Compound & Space group & System & Theory & Aluminum-27 nuclear quadrupole coupling eQV_zz/h [MHz] & Electric field gradient asymmetry parameter & Atomic spin population (Voronoi partitioning) [electrons] \\
\hline
wurtzite AlN & #186 & Al-site Ir (Ir_{Al}), charge 0, spin 1, about C3v symmetry, nucleus: Al with 4 N at 1.89 to 1.90 Å, 5.4 Å from the atom with the most spin, mean of 3 alike & HSE06 & 1.84 & 0.20 & 0.001 \\